The La_Hf–W_Hf complex in monoclinic HfO2 (P21/c, no. 14) (charge +2, spin 1/2, about C1 symmetry, nucleus: Hf with 7 O at 2.00 to 2.57 Å, 2.19 Å from the atom with the most spin) was studied in DD-PBE0 on HSE06 geometries (remark: the isotropic part lacks core polarization), where its ¹⁷⁷Hf Fermi contact hyperfine interaction equals -25.2 MHz and its dipolar ¹⁷⁷Hf hyperfine coupling constant T (A∥ = a_iso + 2T) equals 0.94 MHz.